{"compound": "S6Ta3W", "space_group": "R3, No. 146", "system": "[11-20] axis strained uniaxially by +1.6%", "method": "DFT-r2SCAN", "lattice parameter c [Å]": 18.25, "volumetric mass density [g/cm3]": 8.670, "average nearest-neighbor distance [Å]": 2.427, "minimum distance from S to its nearest neighbors [Å]": 2.398, "longest center-to-vertex distance in the S coordination polyhedron [Å]": 2.546, "mean strain normal to the load axis [%]": -0.752}
{"compound": "C16H6S6", "space_group": "C2/c, No. 15", "method": "r²SCAN+D4", "mh* (harmonic average over directions) [m_e]": 1.323}
{"compound": "F6InTl", "space_group": "R-3, No. 148", "method": "DFT-PBEsol", "mean atomic volume [Å^3/atom]": 15}
{"compound": "SnBiSe3", "space_group": "R-3", "system": "+0.8% biaxial strain in the (0001) plane", "method": "HSE06+D3", "lattice parameter a [Å]": 7.080, "lattice parameter c [Å]": 20.84, "volumetric mass density [g/cm3]": 6.218, "average nearest-neighbor distance [Å]": 2.635, "minimum distance from Bi to its nearest neighbors [Å]": 2.961, "longest center-to-vertex distance in the Bi coordination polyhedron [Å]": 3.009}
{"compound": "A15 Cr3Rh", "method": "DFT (LDA)", "DOS near EF (about ±0.2 eV) [states/eV per atom]": 1.639}
{"compound": "MnIrO4", "space_group": "P2/m", "system": "+1% biaxial strain in the (100) plane", "method": "rVV10", "mean atomic volume [Å^3/atom]": 12}
{"compound": "CrTa3Zr2", "space_group": "R-3m, No. 166", "method": "DFT-PBEsol", "DOS near EF (about ±0.2 eV) [states/eV per atom]": 1.537}
{"compound": "Co2RhNi2Al5", "space_group": "Amm2", "method": "DFT-r2SCAN", "longest center-to-vertex distance in the Rh coordination polyhedron [Å]": 2.903}
{"compound": "AlGa2In3P6", "space_group": "Pm, No. 6", "system": "+4.5% [010]/[100] shear strain", "method": "PET-OMat-S (machine-learned potential)", "strain energy Es [meV per atom]": 7.473, "shear stress σs [GPa]": 2.279}
{"compound": "In2PbZr5", "space_group": "I4/mmm, No. 139", "method": "DFT-r2SCAN", "mean atomic volume [Å^3/atom]": 22}
{"compound": "Al3GaIr2Zr2", "space_group": "Cm, No. 8", "method": "mBEEF", "DOS near EF (about ±0.2 eV) [states/eV per atom]": 0.460}
{"compound": "Br6SnZr", "space_group": "C2/m, No. 12", "method": "DFT (LDA)", "mean atomic volume [Å^3/atom]": 30}
{"compound": "MoO8SrTl2W", "space_group": "R3m, No. 160", "method": "DFT-HSE06", "mean atomic volume [Å^3/atom]": 18}
{"compound": "Al2Mg2Tl", "space_group": "P2/m, No. 10", "method": "DFT-PBEsol", "mean atomic volume [Å^3/atom]": 21}
{"compound": "Ga2GeIn2O8", "space_group": "C2/m, No. 12", "system": "-1% equibiaxial strain in (001)", "method": "DFT-r2SCAN", "longest center-to-vertex distance in the Ga coordination polyhedron [Å]": 1.876, "out-of-plane strain normal to (001) [%]": 0.862}
{"compound": "CuNiTi4", "space_group": "P4/mmm, No. 123", "method": "DFT-HSE06", "mean atomic volume [Å^3/atom]": 15}
{"compound": "Al3NAs2", "space_group": "P-3m1", "method": "DFT-HSE06", "calculated band gap [eV]": 0.0}
{"compound": "AuCu2Pd6Sn3", "space_group": "Pmmm, No. 47", "system": "-2.25% equibiaxial strain in (010)", "method": "r²SCAN+SOC", "calculated band gap [eV]": 0.0}
{"compound": "S2SeTe3Zn6", "space_group": "P1, No. 1", "method": "GLLB-SC", "mh* (harmonic average over directions) [m_e]": 0.312}
{"compound": "C5NNb6", "space_group": "P-31m, No. 162", "method": "DFT-PBEsol", "formation energy from the elements [eV/atom]": -0.7}
{"compound": "Mg5TaO6", "space_group": "C2/m", "method": "PET-OMat-S (machine-learned potential)", "arithmetic mean of the Voigt and Reuss shear moduli [GPa]": 29.09, "polycrystalline Young's modulus (Hill) [GPa]": 81.59, "Poisson's ratio (Voigt–Reuss–Hill average)": 0.402, "polycrystalline longitudinal sound velocity [km s⁻¹]": 5.762, "transverse sound velocity vt of the polycrystalline aggregate [km s⁻¹]": 2.329, "Debye temperature (elastic) [K]": 361.1}
{"compound": "As3In7P2Sb2", "space_group": "R3m, No. 160", "system": "[0001] axis strained uniaxially by +1.5%", "method": "PET-OMat-S (machine-learned potential)", "mean atomic volume [Å^3/atom]": 31}
{"compound": "Fe2Ni9Cu", "space_group": "P4/mmm", "method": "mTASK", "total magnetic moment per atom [μB per atom]": 1.1}
{"compound": "CdPb2Te3", "space_group": "I4/mmm, No. 139", "method": "DFT-HSE06", "mean atomic volume [Å^3/atom]": 33}
{"compound": "okayamalite (B2Ca2O7Si)", "system": "[100] axis strained uniaxially by -2%", "method": "DFT-HSE06", "calculated lowest direct bandgap [eV]": 7.902}
{"compound": "Cu2CdSiS4", "space_group": "I-42m", "method": "PET-OMAD-S (machine-learned potential)", "lowest zone-centre optic mode frequency (negative when imaginary) [cm^-1]": 61.02}
{"compound": "Fe15Pt", "space_group": "Pm-3m, No. 221", "system": "[001] axis strained uniaxially by -0.5%", "method": "MEAM (force field)", "mean atomic volume [Å^3/atom]": 12}
{"compound": "Sc8AsP3Se4", "space_group": "R-3m", "method": "HISS", "mean atomic volume [Å^3/atom]": 20}
{"compound": "half-Heusler TiPtGe", "space_group": "F-43m", "system": "+1.5% uniaxial strain along [110]", "method": "TASK", "mh* (harmonic average over directions) [m_e]": 0.565}
{"compound": "SbAlO3", "space_group": "R3m", "method": "DFT-r2SCAN", "mean atomic volume [Å^3/atom]": 11}
{"compound": "Bi3Ga4N", "space_group": "Pm-3m, No. 221", "method": "LAK", "mean atomic volume [Å^3/atom]": 25}
{"compound": "BaIr", "space_group": "R-3m, No. 166", "method": "DFT-HSE06", "calculated band gap [eV]": 0.0}